With r²SCAN, we obtain for a neutral vacant As site (VAs) (site 3 of 6) in InAl₂As₃ (P3m1, no. 156) (36-atom cell, from the pure elements) a defect formation energy of 4.6 eV.
Calculations on RhPt₂Pd₈ (C2/m, no. 12) with BEEF-vdW yield a density of states within about 0.4 eV of the Fermi level of 1.701 states/eV per atom.
Calculations on a neutral vacant Si site (VSi) (site 1 of 5) in GeSi₁₁ (C222, no. 21) (24-atom cell) with r²SCAN yield a mean outward shift of the defect site's first shell of neighbours of -0.017 Å and a largest shift of a host atom of 0.086 Å.
Calculations on Ti16Cu2Ag9 (Fmm2) (middle pair) with r2SCAN+D3(BJ)+SOC yield a density of states within about 0.4 eV of the Fermi level of 0.746 states/eV per atom and an interaction energy of the pair (negative for attraction) of -0.134 eV.
Calculations on Si₂GeSn (I2₁2₁2₁, no. 24) with r2SCAN+rVV10 yield a theoretical widest gap near the Fermi level of 0.456 eV and a theoretical gap between filled and empty levels of 0.456 eV.
With HISS, we obtain for substitutional Co on the Pd site (CoPd) (next to 12 Pd) in CaPd₇ (Fm3̄m, no. 225) (1 in 28) (remark: doubtful) a spin polarisation near the Fermi level of -48.56 % and a net spin moment of the cell of 8.869 μB.
With r²SCAN, we obtain for RbMgIrCl₆ (P312, no. 149) (remark: doubtful) a mean electron mass of 5.61 m_e.
Calculations on a two-dimensional structure of Sb₂SSeTe (Cm, no. 8) (1 layer) with SCAN+rVV10 (remark: doubtful) yield an ionization energy of 5.6 eV.